{"formula": "CsFe(CN)3", "sg": "Fm-3m", "xc": "r2SCAN + SOC", "split-off energy Δ_so [eV]": 0.076, "SOC-induced valence-band spin splitting [meV]": 0.00, "coefficient α of the SOC-induced valence-band spin splitting [eV Å]": 0.00, "conduction-electron spin splitting [meV]": 0.00, "conduction-band spin-splitting constant α [eV Å]": 0.00}
{"formula": "ordered Ba₀.₂₅Sr₀.₂₅Ca₀.₅S", "sg": "Imma, No. 74", "xc": "r2SCAN + SOC", "split-off energy Δ_so [eV]": 0.11, "SOC-induced valence-band spin splitting [meV]": 0.00, "coefficient α of the SOC-induced valence-band spin splitting [eV Å]": 0.00, "conduction-electron spin splitting [meV]": 0.00, "conduction-band spin-splitting constant α [eV Å]": 0.00}
{"formula": "I₆STl₂", "sg": "Fm-3m, No. 225", "xc": "r2SCAN + SOC", "split-off energy Δ_so [eV]": 0.60, "SOC-induced valence-band spin splitting [meV]": 0.00, "coefficient α of the SOC-induced valence-band spin splitting [eV Å]": 0.00, "conduction-electron spin splitting [meV]": 0.00, "conduction-band spin-splitting constant α [eV Å]": 0.00}
{"formula": "chalcopyrite Sb₂SiZn", "xc": "r2SCAN + SOC", "split-off energy Δ_so [eV]": 0.62, "SOC-induced valence-band spin splitting [meV]": 0.00, "coefficient α of the SOC-induced valence-band spin splitting [eV Å]": 0.28, "conduction-electron spin splitting [meV]": 29, "conduction-band spin-splitting constant α [eV Å]": 0.96}
{"formula": "ordered AgI₀.₂₅Cl₀.₇₅", "sg": "I-42m, No. 121", "xc": "r2SCAN + SOC", "split-off energy Δ_so [eV]": 0.086, "SOC-induced valence-band spin splitting [meV]": 0.00, "coefficient α of the SOC-induced valence-band spin splitting [eV Å]": 0.10, "conduction-electron spin splitting [meV]": 0.00}
{"formula": "La2Br5Cl", "sg": "Pm", "xc": "r2SCAN + SOC", "split-off energy Δ_so [eV]": 0.55, "SOC-induced valence-band spin splitting [meV]": 0.00, "coefficient α of the SOC-induced valence-band spin splitting [eV Å]": 0.06, "conduction-electron spin splitting [meV]": 7}
{"formula": "La₃O₆Rh", "sg": "R-3, No. 148", "xc": "r2SCAN + SOC", "split-off energy Δ_so [eV]": 0.19, "SOC-induced valence-band spin splitting [meV]": 0.00, "coefficient α of the SOC-induced valence-band spin splitting [eV Å]": 0.00, "conduction-electron spin splitting [meV]": 0.00, "conduction-band spin-splitting constant α [eV Å]": 0.00}
{"formula": "LuHPo", "sg": "P-6m2", "xc": "r2SCAN + SOC", "split-off energy Δ_so [eV]": 2.09, "SOC-induced valence-band spin splitting [meV]": 17, "coefficient α of the SOC-induced valence-band spin splitting [eV Å]": 0.33, "conduction-electron spin splitting [meV]": 12}